With GGA-PBE, we obtain for Al3BSb2As2 [Pmm2] a formation energy of -0.03 eV atom⁻¹.

Calculations on NiCo2Fe [P-6m2] with PET-OMat-S (machine-learned potential) yield a polycrystalline shear modulus in the Voigt-Reuss-Hill approximation of 80.07 GPa, a Young's modulus (Voigt–Reuss–Hill average) of 203.9 GPa, a single-crystal elastic constant C11 of 301.4 GPa, a single-crystal elastic constant C12 of 145.3 GPa, a single-crystal elastic constant C13 of 61.65 GPa and a single-crystal elastic constant C33 of 239.0 GPa.

With PET-MAD-S 1.6 (machine-learned potential), we obtain for NiAs-type TiAs (+0.8% (0001) biaxial strain) (remark: without LO-TO splitting) a top zone-centre optical mode of 257 cm^-1.

With PET-OMAD-S (machine-learned potential), we obtain for Zn2Hg2SeTe3 [Pm] (-1% (001) biaxial strain) a cell volume per atom of 29.3 Å³ per atom.

With GGA-PBE, we obtain for a freestanding sheet of PtSe2 (biaxially strained in plane by -0.75%) (remark: doubtful: it includes the strain energy of another functional's geometry) a total energy per atom referenced to zero strain of 6.253 meV per atom.

With DFT-LDA, we obtain for IrPt3Si4 [Pm] (+2.4% biaxial strain in the (010) plane, other dimensions held) a density of states within about 0.2 eV of the Fermi energy of 0.264 states/eV per atom.

Calculations on NaTlCl2 [P4/mmm] with revPBE yield a mh* (harmonic average over directions) of 1.222 m_0.

With DFT-LDA, we obtain for Sn3S4Se2 [P-3m1] (+1.5% biaxial strain in (0001), no Poisson relaxation) a mh* (harmonic average over directions) of 0.678 m_0.